DFT results

At the HSE06 on r²SCAN+rVV10 geometries level, a cubic-derived (Fm-3m) ZrO2 (110) film with 3 layers of metal ions and vacuum on both sides (pristine surface, fixed symmetry) (remark: not checked against measurements; keeps its phase only while its symmetry is held; the k-mesh can miss a band edge) shows a bulk-referenced electron affinity (average of the two surfaces) of 1.28 eV.
According to HSE06 on r²SCAN+rVV10 geometries, an isolated slab with 8 metal-atom layers built from bulk P42/nmc Hf0.5Zr0.5O2 in the (112) orientation (indices based on a 3.6 × 3.6 × 5.2 Å unit cell, alternating Hf/Zr layers, 1 NH substituted for O per 37 Å² on each side) (remark: not checked against measurements; it may have no barrier to the lower form; sensitive to the arrangement of H; only metastable; the k-mesh can miss a band edge) has an electron affinity (E_vac − bulk E_C), higher-E_vac face of 1.96 eV and a bulk-based EA of the surface with the lower E_vac of 1.22 eV.